Computed values

Formula & Functional & ΔE$_{g}$(ZPR) at fixed lattice constants with r²SCAN phonons [meV] & Electron–phonon band gap shift at 300 K from r2SCAN phonons, excluding thermal expansion [meV] \\
\hline
stannite Cu$_{2}$CdSiTe$_{4}$ & r2SCAN's harmonic phonons & -24 & -50 \\